Calculated properties

Within r2SCAN meta-GGA, orthorhombic Hg₂MgS₂Se (space group Cmc2₁) is found to have a computed band gap of 0.98 eV.

Ga3Al3N4P2 (space group P3m1) was studied in DFT (PBEsol), where its computed band gap equals 0.00 eV.

Within GW (G0W0 from r2SCAN), cubic barium silicide (under biaxial strain of +2.4% in the (001) plane, other dimensions fixed) (remark: doubtful) is found to have a computed band gap of 0.33 eV. Measurements on unstrained BaSi2 (orthorhombic, BaSi2 type, Pnma) find a band gap of 1.3 eV (300 K, indirect; one of two listed values).

Within r2SCAN+SOC, Ni2InSn (space group Ama2) (at 4 GPa) is found to have a computed band gap of 0.00 eV.